## MgZrIr4Zn2 [P4/mmm]
r2SCAN results
Bader partial charge averaged over Mg sites: 1.62 e
Bader partial charge averaged over Zr sites: 1.80 e
Bader partial charge averaged over Ir sites: -1.12 e
Bader partial charge averaged over Zn sites: 0.52 e